DFT results

Q: What does r2SCAN meta-GGA give for V2Mo (C2/m)?
A: The elastic stiffness C44 is 36.4 GPa, the elastic stiffness C55 is 66.0 GPa, the elastic stiffness C66 is 32.5 GPa, the elastic stiffness C15 is 28.4 GPa, the elastic stiffness C25 is 2.3 GPa and the elastic stiffness C35 is -21.8 GPa.

Task: estimate the r2SCAN meta-GGA result for Ga3La2Pt (Fmmm, no. 69).
Answer: interband contribution to ε_2 at 3 eV 8.2 and interband contribution to ε_2 at 5 eV 8.9